With DFT-LDA, we obtain for orthorhombic ordered Cd0.375Zn0.625 (space group Pmm2) (at 6 GPa) (remark: doubtful: it relaxed to a cell whose proportions differ from the given one's by over 8%) a density of states within about 0.2 eV of the Fermi level of 0.218 states/eV per atom.

Calculations on monoclinic NiRu2HfSi4 (space group Pm) with r2SCAN meta-GGA yield a density of states within about 0.2 eV of the Fermi level of 0.289 states/eV per atom.

With DFT (PBEsol), we obtain for trigonal Al2InSb3 (space group P3m1) (at 3 GPa) a lattice constant a of 4.365 Å, a lattice constant c of 10.69 Å, a density of 5.027 g/cm³, a mean distance to the nearest neighbour of 2.645 Å, a shortest distance from In to its first shell of neighbours of 2.726 Å and a longest distance from In to its first shell of neighbours of 2.763 Å.

With PBEsol+D3(BJ), we obtain for orthorhombic ordered Hg0.5Cd0.5Se0.5Te0.5 (space group Pmm2) a volume of 30.4 Å³/atom.